* CaIn2SnTe4 in P2/m, No. 10, neutral Ca self-interstitial, supercell size: 32 atoms: DFT-PBEsol density of states within about 0.4 eV of the Fermi level 0.362 states/eV per atom
* TaCo in P63/mmc: DFT-PBEsol density of states within about 0.4 eV of the Fermi level 1.155 states/eV per atom
* LaBiIn2O6 in Pmn21, No. 31: revTPSS electron effective mass 1.03 electron masses
* TaPd5Al4 in P4/mmm, (110) surface, 6.3 Å film: DFT-HSE06 density of states within about 0.2 eV of the Fermi level 0.317 states/eV per atom
* Sr2AgCu3Sb4 in C222, No. 21, Eu dopant on a Sr site, site fraction 1/6: DFT-PBEsol density of states within about 0.4 eV of the Fermi level 0.484 states/eV per atom, spin polarisation near the Fermi level 37.66 %, net spin moment of the cell 6.747 μB, largest spin moment on one atom 6.830 μB
* Ag8Al in I4/mmm, No. 139, (001) surface plane, 8.1 Å slab: DFT-HSE06 work function 4.19 eV
* Hf3Te2 in I4/mmm, No. 139, Ti dopant on a Hf site (10-fold site), with 16.7% titanium: N12 density of states within about 0.4 eV of the Fermi level 0.665 states/eV per atom
* Cd4Hg3SeTe6 in P1, No. 1: DFT-r2SCAN lattice constant a 4.611 Å, lattice constant b 10.27 Å, lattice constant c 11.26 Å
* RbNaLiAsCl6 in R3, No. 146: MS-B86bl (remark: doubtful: it includes the strain energy of another functional's geometry) formation energy -1.36 eV per atom
* Ca2PtO4 in Cmmm: DFT-r2SCAN theoretical widest gap near the Fermi level 1.689 eV, theoretical gap between filled and empty levels 1.689 eV
* Pt2Te3 in C2/m, Li substituting for Pt (next to 3 Pt and 3 Te), 1 in 12: rVV10 substitution energy 0.41 eV
* BaZrP2 in R-3m, (11-20) surface, 9.8 Å film: DFT-r2SCAN density of states within about 0.2 eV of the Fermi level 0.189 states/eV per atom
* Ba2Al4Si3Ge in C222, No. 21, Sn dopant on a Si site (5-fold site), site fraction 1/9: DFT-r2SCAN substitution energy -0.19 eV
* beta-PtO2 in Pnnm, (110) surface, 9.5 Å film: BLYP work function 6.41 eV
* InCuGa2O4 in P-6m2, (11-20) surface, 7.5 Å film: DFT-HSE06 theoretical band gap 0.00 eV
* VRh2Ga in P4/mmm, No. 123: DFT-r2SCAN volume 13.5 Å³ per atom
* RuCo2NiAl4 in P4/mmm, No. 123, Pd dopant on a Ru site, site fraction 1/4: SevenNet-0 (machine-learned potential) substitution energy -0.07 eV
* YS2 in P21/c: DFT-PBEsol lowest optical phonon at the zone centre (negative if imaginary) 90.64 cm⁻¹
* InPd4Sb3 in Imm2, (010) surface, 5.6 Å film: DFT-r2SCAN surface energy 1.10 J/m²
* Hf2SnSSe5 in Cm, sheet, 1 layer: HSE06+D3 mean distance to the nearest neighbour 2.614 Å, height between the outermost atoms 3.160 Å, lattice constant a 6.521 Å, lattice constant b 11.23 Å
* NbIrCo4 in F-43m, neutral Co vacancy, 24-atom cell, from the pure elements: DFT-HSE06 (remark: doubtful: it includes the strain energy of another functional's geometry) formation energy 0.25 eV
* half-Heusler TiPtGe in F-43m: DFT-r2SCAN longitudinal speed of sound in a polycrystal 5.079 km/s, transverse speed of sound in a polycrystal 2.600 km/s, elastic Debye temperature 333.8 K
* Ca2NCl in P63/mmc: DFT-r2SCAN theoretical band gap 2.83 eV
* PdAu2Sn6, (100)-oriented film, ~10 Å thick, indexed on the ordered crystal's axes, outermost Sn replaced by Ge: DFT-PBEsol mean distance to the nearest neighbour 2.709 Å, height between the outermost atoms 9.041 Å, distance from a replaced site to the nearest atom of the rest of the film 2.578 Å
* CaPd2Ga3 in P6/mmm, No. 191, neutral missing Pd atom, supercell size: 36 atoms: r2SCAN+D3(BJ)-ATM density of states within about 0.4 eV of the Fermi level 0.406 states/eV per atom
* Ru2Rh2Co5Pt in C2/m: MACE-MPA-0 (machine-learned potential) elastic Debye temperature 464.5 K
* Ti4CuTe8 in F-43m, No. 216: DFT-PBEsol density of states within about 0.4 eV of the Fermi level 0.709 states/eV per atom
* Sr2TlInI6 in R3, No. 146, neutral missing I atom (site 1 of 2), supercell size: 30 atoms: DFT (LDA) net spin moment of the cell 1 μB, largest spin moment on one atom 0.376 μB
* Hf2Zr2Al3 in Cmmm, neutral Hf vacancy, 28-atom cell, from the pure elements: DFT-HSE06 (remark: doubtful: it includes the strain energy of another functional's geometry) formation energy 2.55 eV
* Sc2BiSbTe6 in Pm, No. 6: r2SCAN+D3(BJ) hole mass (harmonic mean over directions) 0.569 m_e
* Ba3ScRu2O9 in P-3m1, No. 164: PBEsol+DMFT largest lasting moment of a d shell in the paramagnet 1.762 μB, largest instantaneous moment of a d shell 2.217 μB
* VMnGa in I4mm, No. 107, (110) surface plane, 12.6 Å slab: DFT-HSE06 theoretical band gap 0.00 eV